Compound, Case, Theory, Ionization energy [eV]
zirconium(II) iodide, "bromine on the iodine site (Br_{I}) (site 1 of 2) in a sheet, 1 in 24", r²SCAN, 4.31
BiSbSeTe2, nanosheet, r²SCAN, 5.27